Calculated properties

According to RPBE//rev-vdW-DF2, CH2NH2* dissociation to CH2NH* + H* at the (10-15) surface of ruthenium (remark: not checked against measurements) has a reaction energy (each species adsorbed separately) of -0.25 eV.